Calculated properties

According to r²SCAN with HSE06 band edges, a vacancy on the silver sublattice in monoclinic Ag2B2SeS3 (C2) (defect formation energy minimized over growth conditions) has an E_f(q = 0, E_F = E_VBM) of 0.64 eV and an E_f(q = -1, E_F = E_VBM) of 0.82 eV.